Simulation summary

Pb4Ge3Sn (space group R3m) by r²SCAN -> lowest optical phonon frequency at Γ (imaginary shown as negative) 18.42 cm⁻¹
Ag$_3$CdAu$_2$Pd$_6$ (space group I4mm) by r²SCAN -> lowest optical phonon frequency at Γ (imaginary shown as negative) 61.73 cm⁻¹
RbAgC2 (space group P4/mmm), on the lattice of KAgC2 by GGA-PBEsol -> lowest optical phonon frequency at Γ (imaginary shown as negative) 38.89 cm⁻¹, one-third of the trace of the high-frequency dielectric tensor 3.661, n$_{avg}$ (long-wavelength limit, mean over directions) 1.913, Δn (n$_e$ − n$_o$) 0.513
ordered Si$_{0.5}$Sn$_{0.5}$ (space group P6$_3$mc), +1% biaxial strain in the (0001) plane by GFN1-xTB (tight binding) -> lowest optical phonon frequency at Γ (imaginary shown as negative) 21.53 cm⁻¹
RhMnHf$_2$ (space group P4/mmm), +1.6% uniaxial strain along [110] by GGA-PBEsol -> lowest optical phonon frequency at Γ (imaginary shown as negative) 78.62 cm⁻¹
cubic antiperovskite Ca3GeO (space group Pm-3m), -0.75% uniaxial strain along [001] by r²SCAN -> lowest optical phonon frequency at Γ (imaginary shown as negative) 91.44 cm⁻¹
Sn$_2$O (space group P$\bar{3}$m1) by GGA-PBEsol -> lowest optical phonon frequency at Γ (imaginary shown as negative) -148.2 cm⁻¹
AuAg (space group Pmma) by EAM (force field) -> lowest optical phonon frequency at Γ (imaginary shown as negative) 50.96 cm⁻¹